First-principles data

Crystal  Symmetry  System  Functional  Remark  Result
O4TiW  No. 11  -  r2SCAN  -  net magnetic moment μ 0.0 μ_B/atom
AlMn3NaO8 (12-32)  No. 166  -  r2SCAN  may be polar  surface energy σ 1.4 J/m^2
Ba4GaLiSb4  No. 50  -  HSE06 with spin-orbit coupling  -  difference between the direct and fundamental band gaps (HSE06+SOC) 0.00 eV; HSE06 energy gap without minus with spin-orbit interaction 0.22 eV
AuFeSe3Zn  No. 4  -  r2SCAN+rVV10  -  formation energy per atom -0.3 eV per atom
Ga2S5Si  No. 36  -  r2SCAN+rVV10  -  mass per unit volume 3.19 g/cm^3; signed distance to the hull of all other phases (positive above) 14 meV atom⁻¹; E_coh per atom 4.06 eV per atom
BiPd2Sr  No. 59  -  r2SCAN+rVV10  -  bulk modulus B 49 GPa
cubic spinel O4SiZn2  -  -  HSE06  -  modulus of elasticity (HSE06) 221 GPa; G_HSE06 84 GPa; elastic bulk modulus 207 GPa
HfMgZn2  No. 139  -  PBEsol  -  cell volume per atom 17 Å3/atom
AlCo2Mn5  No. 129  -  r2SCAN  -  bulk modulus B 119 GPa
MoCu3  P-1  no spin  r2SCAN  -  cell volume per atom 13 Å3/atom
Ni3O5Zr  No. 14  -  r2SCAN+U  -  cell volume per atom 10 Å3/atom
Cs5Fe3O6  P212121  -  r2SCAN+U  -  mass per unit volume 4.76 g/cm^3; signed distance to the hull of all other phases (positive above) 1 meV atom⁻¹